First-principles data

With PBEsol+D3(BJ), we obtain for C8H10N2 in No. 14 a hole mass (harmonic mean over directions) of 1.684 m_e. Calculations on Pd3Nb2S8 in No. 164 with HSE06+D3(BJ) (remark: doubtful) yield a hole mass (harmonic mean over directions) of 1.726 m_e. With r2SCAN+rVV10, we obtain for C8H7SbS2 in No. 4 a hole mass (harmonic mean over directions) of 2.272 m_e. Calculations on Ge2BiNbO6 in R3 (on the lattice of Sn2BiNbO6) with HLE17 yield a hole mass (harmonic mean over directions) of 0.963 m_e. With PBEsol, we obtain for zinc-blende beryllium selenide in No. 216 (-1% isotropic strain within the (111) plane) a hole mass (harmonic mean over directions) of 0.353 m_e, an energy relative to the unstrained cell of 2.136 meV/atom and a mean in-plane stress, positive in tension of -1.966 GPa. With PBEsol+U, we obtain for ordered Ba2.5Sr0.5Ti2O7 in No. 38 (at 1.5 gigapascals) (remark: doubtful) a hole mass (harmonic mean over directions) of 1.272 m_e. Calculations on ordered CsCaP0.5As0.5 in No. 119 with r2SCAN (remark: doubtful) yield a hole mass (harmonic mean over directions) of 1.286 m_e. Calculations on Na2SnCl4 in Cmmm (on the lattice of Na2SnBr4) with SCAN+rVV10 yield a hole mass (harmonic mean over directions) of 2.326 m_e. Calculations on CsAgZnSe2 in No. 67 with PBEsol yield a hole mass (harmonic mean over directions) of 0.767 m_e, a shear modulus (Hill average) of 9.11 GPa, a Young's modulus (Hill average) of 23.86 GPa, a Poisson's ratio (Hill average) of 0.309 and a longitudinal speed of sound in a polycrystal of 2.452 km/s. With PBEsol+D3(BJ), we obtain for La2GeBr2 in No. 164 (+1.12% shear deformation between [1-100] and [11-20]) (remark: doubtful: the gap is so narrow that the bands may be inverted) a hole mass (harmonic mean over directions) of 0.867 m_e. With r2SCAN+rVV10, we obtain for C34H16 in P21/c (-2.25% biaxial strain in the (001) plane) a hole mass (harmonic mean over directions) of 2.301 m_e, an energy relative to the unstrained cell of 0.598 meV/atom and a mean in-plane stress, positive in tension of -0.491 GPa. Calculations on ordered Hf0.25Zr0.25Ti0.5O2 in No. 8 (-1.6% isotropic strain within the (001) plane) with GLLB-SC (remark: doubtful) yield a hole mass (harmonic mean over directions) of 1.428 m_e. Calculations on C17H13F3O5S in P-1 (at 2 GPa) with TASK yield a hole mass (harmonic mean over directions) of 1.923 m_e. With HSE06, we obtain for NaScAg2Cl6 in No. 146 (at 1.5 gigapascals) (remark: doubtful: two programs disagree under PBEsol) a hole mass (harmonic mean over directions) of 3.575 m_e. Calculations on PbHg4S3Se2 in Imm2 with HSE06 (remark: doubtful) yield a hole mass (harmonic mean over directions) of 0.237 m_e. Calculations on ordered Mg0.2Cd0.4Zn0.4O in No. 1 (-3% isotropic strain within the (001) plane) with r2SCAN (remark: doubtful) yield a hole mass (harmonic mean over directions) of 0.591 m_e.